According to r²SCAN + T-matrix and Boltzmann transport, interstitial P in 4H-SiC (space group P63mc) (4H polytype, charge +3, no free-carrier scattering, 1e20 defects/cm³) (remark: this method missed its lab check on dopants that give free carriers; the defect's scattering is probably a little low) has an avg. phonon-defect relaxation rate 1/τ_def (f = 2 THz) of 0.15 ns⁻¹, an avg. phonon-defect relaxation rate 1/τ_def (f = 3 THz) of 0.81 ns⁻¹, an avg. phonon-defect relaxation rate 1/τ_def (f = 4 THz) of 2.9 ns⁻¹, an avg. phonon-defect relaxation rate 1/τ_def (f = 6 THz) of 27 ns⁻¹, an avg. phonon-defect relaxation rate 1/τ_def (f = 8 THz) of 180 ns⁻¹ and an avg. phonon-defect relaxation rate 1/τ_def (f = 12 THz) of 150 ns⁻¹.